r2SCANh gives monoclinic NaCrGeS4 (Pm) a band gap by r2SCANh of 1.54 eV and an excess of the least direct gap over the band gap by r2SCANh of 0.33 eV.

r2SCANh gives tetragonal FeGaN2 (I-42d) a band gap by r2SCANh of 2.72 eV and an excess of the least direct gap over the band gap by r2SCANh of 0.29 eV.

r2SCANh gives orthorhombic CrSI (Pmmn) a band gap by r2SCANh of 1.39 eV and an excess of the least direct gap over the band gap by r2SCANh of 0.16 eV.

r2SCANh predicts that RbFeSe2 (C2/c) has a band gap by r2SCANh of 1.96 eV and an excess of the least direct gap over the band gap by r2SCANh of 0.19 eV.

r2SCANh gives Li4FeAs2 (Pma2) a band gap by r2SCANh of 1.58 eV and an excess of the least direct gap over the band gap by r2SCANh of 0.14 eV.

r2SCANh gives monoclinic TlCrSn2Se6 (C2/m) a band gap by r2SCANh of 1.02 eV and an excess of the least direct gap over the band gap by r2SCANh of 0.16 eV.

r2SCANh gives AgFeSe2 (P-4m2) a band gap by r2SCANh of 1.18 eV and an excess of the least direct gap over the band gap by r2SCANh of 0.19 eV. Measurements on AgFeSe2 (phase not stated) find a band gap of 0.23 eV.